{"formula": "BaPdPtSn2", "sg": "P4/nmm, No. 129", "xc": "r²SCAN", "size of the Pd NMR quadrupolar coupling C_Q [MHz]": 121, "highest Pd NQR frequency [MHz]": 36.2}
{"formula": "LaCuAlSi2", "sg": "I-4m2", "xc": "r²SCAN", "size of the Cu NMR quadrupolar coupling C_Q [MHz]": 10.5, "highest Cu NQR frequency [MHz]": 5.26, "principal component of the electric field gradient at the aluminum site [×10²¹ V/m²]": -1.16, "Al quadrupolar asymmetry parameter η_Q": 0.00, "size of the Al NMR quadrupolar coupling C_Q [MHz]": 4.11, "highest Al NQR frequency [MHz]": 1.23}
{"formula": "CaBiTi(PO4)3", "sg": "R3c, No. 161", "xc": "r²SCAN", "size of the Bi NMR quadrupolar coupling C_Q [MHz]": 52.5, "highest Bi NQR frequency [MHz]": 8.75, "principal component of the electric field gradient at the titanium site [×10²¹ V/m²]": -0.42, "Ti quadrupolar asymmetry parameter η_Q": 0.00, "size of the Ti NMR quadrupolar coupling C_Q [MHz]": 2.50, "highest Ti NQR frequency [MHz]": 0.536}
{"formula": "Ca2PtAl3", "sg": "P6_3/mmc, No. 194", "xc": "r²SCAN", "size of the Al NMR quadrupolar coupling C_Q [MHz]": 5.05, "highest Al NQR frequency [MHz]": 1.51}
{"formula": "hollandite-type KRu4O8", "xc": "r²SCAN", "size of the Ru NMR quadrupolar coupling C_Q [MHz]": 105, "highest Ru NQR frequency [MHz]": 29.4}
{"formula": "ZnIn2GaSn2", "sg": "Ibam, No. 72", "xc": "r²SCAN", "size of the In NMR quadrupolar coupling C_Q [MHz]": 53.9, "highest In NQR frequency [MHz]": 8.41, "principal component of the electric field gradient at the gallium site [×10²¹ V/m²]": -0.28, "Ga quadrupolar asymmetry parameter η_Q": 0.34, "size of the Ga NMR quadrupolar coupling C_Q [MHz]": 1.17, "highest Ga NQR frequency [MHz]": 0.596}
{"formula": "LaHfSn", "sg": "P4/nmm, No. 129", "xc": "r²SCAN", "size of the Hf NMR quadrupolar coupling C_Q [MHz]": 33.0, "highest Hf NQR frequency [MHz]": 7.04, "principal component of the electric field gradient at the tin site [×10²¹ V/m²]": 1.93, "Sn quadrupolar asymmetry parameter η_Q": 0.00}
{"formula": "D019 Ni3Al", "xc": "r²SCAN", "size of the Al NMR quadrupolar coupling C_Q [MHz]": 1.05, "highest Al NQR frequency [MHz]": 0.307}
{"formula": "In6GaBi2", "sg": "Amm2, No. 38", "xc": "r2SCAN+rVV10", "size of the Bi NMR quadrupolar coupling C_Q [MHz]": 211, "highest Bi NQR frequency [MHz]": 35.0}
{"formula": "C6H14Cl2Na2O9S2", "sg": "C2/c, No. 15", "xc": "r2SCAN+rVV10", "size of the S NMR quadrupolar coupling C_Q [MHz]": 3.03, "highest S NQR frequency [MHz]": 1.56, "principal component of the electric field gradient at the chlorine site [×10²¹ V/m²]": 34.4, "Cl quadrupolar asymmetry parameter η_Q": 0.07, "size of the Cl NMR quadrupolar coupling C_Q [MHz]": 67.9, "highest Cl NQR frequency [MHz]": 34.0}
{"formula": "ZnInGa3", "sg": "I4mm, No. 107", "xc": "r²SCAN", "size of the In NMR quadrupolar coupling C_Q [MHz]": 65.9, "highest In NQR frequency [MHz]": 11.0}
{"formula": "Bi2O2Te", "sg": "I4/mmm, No. 139", "xc": "r²SCAN", "size of the O NMR quadrupolar coupling C_Q [MHz]": 0.573, "highest O NQR frequency [MHz]": 0.172, "principal component of the electric field gradient at the tellurium site [×10²¹ V/m²]": 3.29, "Te quadrupolar asymmetry parameter η_Q": 0.00}